Formula, Space group, Functional, Result
double hexagonal close-packed FeH, -, DFT (r2SCAN), real part ε_1 of the complex permittivity for 633 nm light 0.23; imaginary part of the dielectric function at 633 nm 18
GaAuV₄, Cmmm, DFT (r2SCAN), D(E_F) with spin-orbit interaction 0.89 per eV per atom